First-principles data

r²SCAN run on FeB (space group I4_1/amd), (001) facet, Fe-terminated, with B beneath finished: E_surf = 2.43 J/m²
HSE06 run on In2F3 (space group C2/m), (20-1) facet, F-terminated, with In beneath, from the bulk band edges finished: conduction band minimum below the vacuum level = 3.48 eV
r²SCAN with HSE06 band edges run on Li6Ho(BO3)3 (space group P2_1/c), v(O), site 4e at 0.41 0.55 0.32, in the growth that favours it most finished: defect formation energy at mid-gap = 1.81 eV
r²SCAN run on Ca8In3 (space group P-1), (001) facet, terminated by 3 Ca, with In beneath and, on the other side, terminated by 2 Ca, with Ca beneath finished: surface energy γ̄ (mean of top and bottom surfaces) = 0.60 J/m², mean tensile surface stress averaged over in-plane directions = 0.8 N/m
r²SCAN run on NaTmS2 (space group R-3m), (0001) surface, ending in half a plane of Na over S, from the bulk band edges (remark: 4f levels left out) finished: conduction band minimum below the vacuum level = 0.52 eV
r²SCAN+U run on Ca2MnWO6 (space group P2_1/c) finished: net spin moment = 0.00 μB per atom
HSE06 run on Fe(BF4)F (space group C2/c), (110) surface, ending in F over BF, from the bulk band edges finished: conduction band minimum below the vacuum level = 3.25 eV
HSE06 run on C12H8Ca2O6 (space group P2_1/c), (001) facet, terminated by H2O (out of C2H2O), with CaC2H, C, 2 C (out of C2H2O) and CO2 beneath, from the bulk band edges finished: conduction band minimum below the vacuum level = 2.66 eV
r²SCAN with HSE06 band edges run on Ag3Cu3P2S8 (space group P1), S(i) (remark: further charges may be stable) finished: ε(0/-2) − Ev = 1.90 eV, Ec − ε(0/-2) = 0.44 eV
r²SCAN+rVV10 run on SbSiTe3 (space group R-3), (0001) facet, terminated by 3 Te, with Si beneath, from the bulk band edges finished: conduction band minimum below the vacuum level = 4.01 eV
r²SCAN+rVV10 with HSE06 band edges run on Rb2YScTe4 (space group P2/m), Y on Rb's site, site 1e at 0.5 0.5 0 finished: ε(+2/+1) − Ev = 1.14 eV, Ec − ε(+2/+1) = 0.62 eV, ε(+1/0) − Ev = 1.73 eV, Ec − ε(+1/0) = 0.03 eV
r²SCAN+rVV10 with HSE06 band edges run on Cs2Ac2ZrSe6 (space group C2/m), Nb(Zr), in the growth that favours it most finished: defect formation energy at mid-gap = 1.13 eV
r²SCAN run on Ti3O5 (space group C2/m), (001) facet, O-terminated, with TiO beneath finished: workfunction = 3.91 eV
r²SCAN with HSE06 band edges run on RbOH·H2O (space group Cmc2_1), Sr(Rb), in the growth that favours it most finished: defect formation energy at mid-gap = 0.58 eV
r²SCAN with HSE06 band edges run on RuAsSe (space group P2_1), Br(Se), site 2a at 0.35 0.88 0.88, in the growth that favours it most (remark: further charges may be stable) finished: E_form at the VBM (q = +1) = 0.46 eV, E_form at the VBM (q = 0) = 1.89 eV
r²SCAN run on delta-VN finished: heat of formation = -1.22 eV atom⁻¹ [experiment: formation enthalpy -217.3 kJ/mol (B1)]
r²SCAN with HSE06 band edges run on Sr2TaN3 (space group C2/c), Sr on Ta's site finished: N_unpaired (q = +3) = 0.00, N_unpaired (q = +1) = 0.00, N_unpaired (q = 0) = 1, N_unpaired (q = -3) = 0.00
HSE06 run on C12H12CdI2N6 (space group P-1), (11-1) facet, terminated by 2 H, with 2 H and C2I beneath, from the bulk band edges finished: conduction band minimum below the vacuum level = 3.91 eV
r²SCAN run on YPdGa (space group Pnma), (101) surface, ending in YPd over Y finished: tensile surface stress τ averaged over in-plane directions = 1.2 N/m
r²SCAN run on MgSb2O4 (space group P4_2/mbc) finished: nearest-neighbour bond length d(Sb–O) = 1.93 Å, nearest-neighbour bond length d(Mg–O) = 2.06 Å
HSE06 run on GaN, nearest-neighbor Be(Ga)–Be(Ga) pair (remark: the host may rearrange around Be_Ga–Be_Ga(+1)) finished: metastable ε(+1/0) − Ev = 0.66 eV, metastable Ec − ε(+1/0) = 2.53 eV
r²SCAN with HSE06 band edges run on CdZnS2 (space group P-4m2), F on S's site finished: N_unpaired (q = +1) = 0.00, N_unpaired (q = 0) = 1, N_unpaired (q = -1) = 0.00
r²SCAN with HSE06 band edges run on CsOH·2H2O (space group Pca2_1), K(Cs), site 4a at 0.15 0.4 0.39 finished: zero-phonon line (ZPL) for electron capture at q = +1 = 4.61 eV, lattice relaxation energy for electron capture by the +1 charge state = 2.29 eV, mean phonon energy of the q → q − 1 electron-capture transition with q = +1 = 148 meV, classical barrier for nonradiative electron capture in the +1 charge state = 0.59 eV, PL peak position for radiative electron capture by the +1 charge state = 2.33 eV, emission linewidth at 300 K for electron capture by the +1 charge state = 1.37 eV
HSE06 run on Sr2ZnBiP (space group P21/m), (001) surface, ending in Sr over Bi, from the bulk band edges finished: conduction band minimum below the vacuum level = 1.56 eV
r²SCAN run on wolframite-type MgMoO4 (space group P2/c), (001) facet, O-terminated, with O and MgMo beneath, from the bulk band edges finished: ionization potential = 8.16 eV
r²SCAN with HSE06 band edges run on matlockite-type SrClF (remark: only lower bounds) finished: p-type Fermi-level pinning energy relative to the valence band maximum = 0.56 eV, n-type doping limit below the CBM = 0.09 eV
DD-RSH-CAM run on Lu2SiO5 (space group P21/c), Cl on O's site, site 4e at 0.29 0.06 0.3 finished: ε(+1/-1) − Ev = 6.28 eV, Ec − ε(+1/-1) = 1.72 eV
HSE06 run on Ag3BiO3 (space group I41), interstitial Ag (remark: further charges may be stable) finished: ε(+1/-1) − Ev = 2.10 eV, Ec − ε(+1/-1) = 0.52 eV
r²SCAN run on Cr2P (space group P-62m), (10-10) facet, Cr-terminated, with P beneath finished: tensile surface stress τ averaged over in-plane directions = 0.4 N/m
r²SCAN with HSE06 band edges run on PtSiSb (space group Pbca), v(Sb) finished: E_ZPL (hole capture, initial charge 0) = 0.23 eV, lattice reorganization energy λ (h⁺ capture, initial q = 0) = 0.04 eV, emission maximum assuming radiative hole capture by a center of charge 0 = 0.18 eV, emission linewidth at 300 K for hole capture by the 0 charge state = 0.11 eV
HSE06 run on CsYCdSe3 (space group Cmcm), Mg on Y's site finished: ε(+1/-1) − Ev = 0.65 eV, Ec − ε(+1/-1) = 2.48 eV
r²SCAN with HSE06 band edges run on distorted perovskite CaHfS3, Nb(Hf), in the growth that favours it most (remark: further charges may be stable) finished: defect formation energy at mid-gap = 0.74 eV